{"formula": "rhombohedral CaHgO₂", "sg": "R3̄m, No. 166", "xc": "DFT (r2SCAN)", "crystallographic density Dx [g cm⁻³]": 6.56, "decomposition energy ΔEd (compound minus competing phases) [meV per atom]": -110, "cohesive energy (E_coh) [eV atom⁻¹]": 3.98}
{"formula": "Na3Y8Ir9", "sg": "P4/mmm", "xc": "r²SCAN+rVV10", "crystallographic density Dx [g cm⁻³]": 9.97, "decomposition energy ΔEd (compound minus competing phases) [meV per atom]": 134, "cohesive energy (E_coh) [eV atom⁻¹]": 5.91, "DOS at EF [per eV per atom]": 0.31}